Relaxed structures from a DFT study of the reaction Mo((CH3)3CN)2(N(CH3)2)2* → Mo((CH3)3CN)2(CH3NCH2)(N(CH3)2)* + H* on Si-terminated tetragonal MoSi2(112) precovered with 1.8 (CH3)3CN per nm²

They can include metastable forms and reference structures, such as a clean host or a free molecule. Learned potentials proposed many of the starting structures, and made any amorphous part.

A slab (C12H27Mo32N3Si80), relaxed in rev-vdW-DF2 with the first 64 atoms held:
154
Lattice="12.8556 0 0 -0.0108 12.8556 0 0 0 30" pbc="T T F"
Si 0.033 0.033 6
Si 6.461 0.033 6
Si 3.244 3.247 6
Si 9.672 3.247 6
Si 0.028 6.461 6
Si 6.456 6.461 6
Si 3.239 9.675 6
Si 9.667 9.675 6
Si 4.03 0.817 6.673
Si 10.458 0.817 6.673
Si 0.814 4.031 6.673
Si 7.242 4.031 6.673
Si 4.025 7.245 6.673
Si 10.453 7.245 6.673
Si 0.808 10.459 6.673
Si 7.236 10.459 6.673
Mo 1.63 1.631 7.321
Mo 8.058 1.631 7.321
Mo 4.841 4.845 7.321
Mo 11.269 4.845 7.321
Mo 1.624 8.059 7.321
Mo 8.052 8.059 7.321
Mo 4.836 11.273 7.321
Mo 11.263 11.273 7.321
Si 5.657 2.445 7.968
Si 12.085 2.445 7.968
Si 2.44 5.659 7.968
Si 8.868 5.659 7.968
Si 5.652 8.873 7.968
Si 12.079 8.873 7.968
Si 2.435 12.087 7.968
Si 8.863 12.087 7.968
Si 0.015 0.015 8.641
Si 6.443 0.015 8.641
Si 3.226 3.229 8.641
Si 9.654 3.229 8.641
Si 0.01 6.443 8.641
Si 6.438 6.443 8.641
Si 3.221 9.657 8.641
Si 9.649 9.657 8.641
Mo 4.042 0.829 9.289
Mo 10.47 0.829 9.289
Mo 0.826 4.043 9.289
Mo 7.253 4.043 9.289
Mo 4.037 7.257 9.289
Mo 10.465 7.257 9.289
Mo 0.82 10.471 9.289
Mo 7.248 10.471 9.289
Si 1.642 1.643 9.937
Si 8.069 1.643 9.937
Si 4.853 4.857 9.937
Si 11.281 4.857 9.937
Si 1.636 8.071 9.937
Si 8.064 8.071 9.937
Si 4.847 11.285 9.937
Si 11.275 11.285 9.937
Si 5.639 2.427 10.609
Si 12.066 2.427 10.609
Si 2.422 5.641 10.609
Si 8.85 5.641 10.609
Si 5.633 8.855 10.609
Si 12.061 8.855 10.609
Si 2.417 12.069 10.609
Si 8.845 12.069 10.609
Mo 0.025 0.027 11.299
Mo 6.441 0.024 11.293
Mo 3.23 3.22 11.283
Mo 9.658 3.227 11.291
Mo 0.019 6.446 11.266
Mo 6.443 6.443 11.258
Mo 3.224 9.668 11.298
Mo 9.661 9.672 11.254
Si 4.01 0.829 11.877
Si 10.448 0.839 11.883
Si 0.811 4.018 11.867
Si 7.238 4.03 11.869
Si 4.034 7.237 11.878
Si 10.457 7.234 11.872
Si 0.819 10.45 11.871
Si 7.236 10.454 11.864
Si 11.229 11.244 12.579
Si 1.603 1.617 12.705
Si 8.009 1.626 12.702
Si 4.84 4.841 12.668
Si 11.273 4.85 12.717
Si 1.601 8.019 12.697
Si 8.067 8.067 12.701
Si 4.835 11.243 12.674
Mo 2.423 5.621 13.141
Mo 5.623 2.431 13.182
Mo 12.056 2.414 13.199
Mo 8.841 5.639 13.155
Mo 5.635 8.832 13.163
Mo 12.027 8.841 13.164
Mo 8.829 12.046 13.176
Mo 2.395 12.063 13.212
Si 3.055 3.307 13.844
Si 9.474 3.3 13.844
Si 6.45 6.456 13.846
Si 3.296 9.444 13.845
Si 0.032 0.029 13.904
Si 6.474 0.011 13.899
Si 12.84 6.481 13.864
Si 9.66 9.685 13.855
Si 4.166 0.622 14.348
Si 0.563 10.521 14.322
Si 10.546 0.573 14.356
Si 7.144 4.101 14.397
Si 0.677 4.167 14.391
Si 4.089 7.068 14.429
Si 10.277 7.316 14.404
Si 7.239 10.361 14.372
N 10.52 2.318 14.933
N 4.115 2.357 14.95
N 2.288 10.466 14.932
H 11.705 4.467 16.246
H 5.281 4.573 16.152
H 3.513 4.726 16.338
H 9.934 4.656 16.34
C 10.622 2.581 16.43
C 4.245 2.669 16.434
H 4.627 10.054 16.375
C 2.486 10.479 16.439
H 4.223 11.786 16.369
H 12.744 2.092 16.495
H 6.373 2.221 16.493
H 1.64 12.487 16.549
H 2.807 8.316 16.604
H 2.079 2.678 16.683
H 8.461 2.655 16.686
C 10.79 4.073 16.714
C 4.4 4.169 16.675
H 1.096 8.81 16.696
C 3.936 10.807 16.783
H 11.675 0.716 16.885
H 5.34 0.829 16.902
H 9.149 1.017 16.864
H 2.849 1.103 17.021
C 11.81 1.805 17.001
C 5.449 1.921 17.007
C 2.122 9.089 16.986
H 0.486 11.194 16.955
C 1.538 11.515 17.049
C 9.319 2.085 17.074
C 2.963 2.19 17.123
H 10.865 4.232 17.8
H 4.531 4.353 17.753
H 4.066 10.839 17.876
H 11.909 2.02 18.076
H 5.55 2.149 18.079
H 2.187 9.093 18.085
H 1.754 11.639 18.121
H 9.36 2.226 18.165
H 2.995 2.434 18.196
